First-principles data

Zr on Al's site in wurtzite AlN (P63mc) (charge 0, spin 1/2, about Cs symmetry, nucleus: N with 3 Al at 1.85 to 1.87 Å and 1 Zr at 2.13 Å, 2.13 Å from the atom with the most spin) was studied in DD-PBE0 on HSE06 geometries, where its isotropic hyperfine parameter A_iso of ¹⁴N equals -0.44 MHz, its nitrogen-14 anisotropic hyperfine parameter (A∥ − a)/2 equals 2.11 MHz and its Voronoi spin population of the atom equals 0.054 electrons.